Crystal  Symmetry  Case  Theory  Result
ZrHfY4O10  Amm2, no. 38  +2.25% equibiaxial strain in (100), other strain components zero  PBE  effective mass of electrons 0.53 m₀
TlNaF4  R-3m, no. 166  -  PET-MAD-S 1.6 (machine-learned potential)  softest optical mode frequency at q = 0 (negative if unstable) 103.8 1/cm